Compound & Symmetry & Functional & Result \\
\hline
CsSbSe4Sr & P21/m & r²SCAN+rVV10 & mean Bader atomic volume of cesium 39.2 Å3; mean Bader atomic volume of strontium 20.2 Å3; mean Bader atomic volume of antimony 21.2 Å3; mean Bader atomic volume of selenium 40.1 Å3 \\
WNiPt & Imm2 & DFT-r2SCAN & volume-specific absorption cross-section σ_abs/V of a small sphere in H₂O (400–700 nm) 8.6 μm²/μm³; volume-specific absorption cross-section σ_abs/V of a small sphere in H₂O (700–1350 nm) 3.5 μm²/μm³ \\
Ag3CuPd12 & P4/mmm & DFT-r2SCAN & magnetization 0.090 T; spin polarization at the Fermi level -16 % \\
CrPt2Rh5 & I4/mmm & DFT-r2SCAN & Cr–Rh nearest-neighbor distance 2.65 Å; distance between nearest rhodium atoms 2.65 Å; distance between nearest platinum atoms 2.70 Å \\